Simulation summary

Tl₃VSe₄ [I-43m]
functional: DD-r2SCANH with spin-orbit coupling
calculated electronic band gap: 2.4 eV